Calculated properties

MnScCl5 (C2/c), 90° spin spiral / r²SCAN / magnetic moment per atom: 0.00 μB/atom
CuGdMg2 (I4/mmm), in the Mg2GdAg lattice / PBEsol / magnetic moment per atom: 0.00 μB/atom